Calculated properties

Within r²SCAN, Hf$_{2}$V$_{3}$Re [P6$_{3}$/mmc] is found to have a theoretical density of 11.80 g/cm3, a cohesive energy of the solid of 5.97 eV atom⁻¹ and a DOS at the Fermi level of 1.209 per eV per atom.
Ba$_{5}$W$_{4}$O$_{15}$ [P6$_{3}$/mmc] was studied in r²SCAN (remark: the magnetic order is undecided), where its largest atomic magnetic moment equals 0.37 μ_B, its magnetization equals 0.00 T, its magnitude of the spin polarization at the Fermi level equals 0.00 % and its energy gain of the FM state over the most stable alternative spin configuration equals -4 meV per magnetic atom.
CdP$_{2}$H [P2/c] was studied in r²SCAN, where its E$_{form}$ equals -0.11 eV atom⁻¹.
Within rev-vdW-DF2, Ga$_{5}$TiO$_{9}$F [C2/m] is found to have a cell volume per atom of 11.0 A^3/atom.
ZrTi$_{5}$N$_{4}$ [C2/m] was studied in r²SCAN, where its cell volume per atom equals 11.9 A^3/atom.
Within r²SCAN+rVV10, Li$_{3}$Zn$_{2}$In$_{3}$Se$_{4}$S$_{4}$ [P2$_{1}$/m] is found to have a theoretical density of 4.18 g/cm3, a formation energy with respect to competing phases of 39 meV atom⁻¹ and a cohesive energy of the solid of 3.45 eV atom⁻¹.
Cs2BeI4 [P21/m] was studied in G₀W₀@r²SCAN, where its computed E$_{g}$^G₀W₀ equals 6.24 eV.
CsCuWS$_{4}$ (100) [I$\bar{4}$] (against: water) was studied in HSE06, as a correction to r²SCAN+rVV10, where its ionisation potential at the HSE06 level equals 6.20 eV and its electron affinity (EA) from the HSE06 hybrid functional equals 3.54 eV.
Within r²SCAN+rVV10, Cs$_{5}$Cd$_{4}$As$_{2}$Te$_{2}$I$_{3}$ [Pmmm] is found to have a shear modulus μ of 12 GPa and an elastic modulus (E) of 29 GPa.
orthorhombic magnesium silicon nitride (100) was studied in r²SCAN+rVV10, where its γ$_{surf}$ equals 2.28 J/m2.
Within r²SCAN, Bi$_{12}$AuTa$_{3}$O$_{28}$ (101) [P1] (remark: may be polar) is found to have a γ$_{surf}$ of 0.57 J/m2.
PbZrO3 [Amm2] was studied in HSE06, where its computed smallest direct gap equals 3.98 eV.